Within DFT (r2SCAN), MgCO3 [Pnma] is found to have a mean Bader atomic volume of magnesium of 4.8 Å3, a mean Bader atomic volume of carbon of 2.7 Å3 and a mean Bader atomic volume of oxygen of 13.5 Å3.

Within DFT (r2SCAN), Mo2Ni [I4/mmm] is found to have a mean Bader atomic volume of molybdenum of 14.8 Å3 and a mean Bader atomic volume of nickel of 12.1 Å3.

Cr₂RhPt [I4̄m2] was studied in DFT (r2SCAN), where its mean Bader atomic volume of chromium equals 10.3 Å3, its mean Bader atomic volume of rhodium equals 16.5 Å3 and its mean Bader atomic volume of platinum equals 19.1 Å3.

Ni₃ZnGa₃ [Ia3̄d] was studied in DFT (r2SCAN), where its mean Bader atomic volume of nickel equals 12.4 Å3, its mean Bader atomic volume of zinc equals 12.3 Å3 and its mean Bader atomic volume of gallium equals 13.7 Å3.

Within DFT (r2SCAN), Ag₂Zn₃ [R3̄m] is found to have a mean Bader atomic volume of silver of 17.1 Å3 and a mean Bader atomic volume of zinc of 14.4 Å3.

Within r²SCAN+U, Cu4O(SeO3)3 [P-1] is found to have a mean Bader atomic volume of copper of 10.3 Å3, a mean Bader atomic volume of selenium of 17.5 Å3 and a mean Bader atomic volume of oxygen of 13.9 Å3.

Within DFT (r2SCAN), LaPd₃Sn₂ [C2/m] is found to have a mean Bader atomic volume of lanthanum of 22.8 Å3, a mean Bader atomic volume of palladium of 20.9 Å3 and a mean Bader atomic volume of tin of 21.0 Å3.

Within DFT (r2SCAN), Sc₅CoZn₄ [P4/mmm] is found to have a mean Bader atomic volume of scandium of 12.0 Å3, a mean Bader atomic volume of cobalt of 22.6 Å3 and a mean Bader atomic volume of zinc of 24.2 Å3.

W₂Ni₂₁B₆ [Fm3̄m] was studied in DFT (r2SCAN), where its mean Bader atomic volume of tungsten equals 14.2 Å3, its mean Bader atomic volume of nickel equals 10.0 Å3 and its mean Bader atomic volume of boron equals 7.0 Å3.

Within DFT (r2SCAN), Ta₂Pd₃Pt₂ [C2/m] is found to have a mean Bader atomic volume of tantalum of 12.6 Å3, a mean Bader atomic volume of palladium of 15.6 Å3 and a mean Bader atomic volume of platinum of 18.3 Å3.

LaFe₂Ga₃ [Cmcm] was studied in DFT (r2SCAN), where its mean Bader atomic volume of lanthanum equals 23.4 Å3, its mean Bader atomic volume of iron equals 14.5 Å3 and its mean Bader atomic volume of gallium equals 18.0 Å3.

Cs₂RbScF₆ [Fm3̄m] was studied in DFT (r2SCAN), where its mean Bader atomic volume of cesium equals 36.6 Å3, its mean Bader atomic volume of rubidium equals 23.6 Å3, its mean Bader atomic volume of scandium equals 8.0 Å3 and its mean Bader atomic volume of fluorine equals 16.8 Å3.